Calculated properties

| formula | symmetry | method | shear modulus of elasticity [GPa] | Young's modulus E [GPa] |
|---|---|---|---|---|
| Sc2TiN3 | No. 139 | r²SCAN | 184 | 437 |